Computed values

cubic barium dichloride (Fm-3m) / PBE+D3(BJ) / transverse sound velocity v_t of the polycrystalline aggregate 1.858 km/s / elastic Debye temperature θ_D 194.9 K
BaAg2ZrTe4 (Cmm2) / GGA-PBE / transverse sound velocity v_t of the polycrystalline aggregate 1.252 km/s / elastic Debye temperature θ_D 126.5 K
ordered Ge0.25Si0.75 (P2/m) / r²SCAN / transverse sound velocity v_t of the polycrystalline aggregate 4.590 km/s / elastic Debye temperature θ_D 549.5 K
HfVSi2 (Pmmm) / GGA-PBE / transverse sound velocity v_t of the polycrystalline aggregate 2.712 km/s / elastic Debye temperature θ_D 363.9 K
TiTa (Cmmm) / GGA-PBEsol / transverse sound velocity v_t of the polycrystalline aggregate 1.965 km/s / elastic Debye temperature θ_D 256.5 K
HfSi (hafnium monosilicide) (Cmmm), lattice fixed to that of TiSi / GGA-PBEsol / transverse sound velocity v_t of the polycrystalline aggregate 2.927 km/s / elastic Debye temperature θ_D 404.3 K
TiCrN2 (Imma) / PET-OMat-S (machine-learned potential) / transverse sound velocity v_t of the polycrystalline aggregate 4.578 km/s / elastic Debye temperature θ_D 723.4 K
SnSiO4 (Pnc2) / GGA-PBE / transverse sound velocity v_t of the polycrystalline aggregate 2.727 km/s / elastic Debye temperature θ_D 417.4 K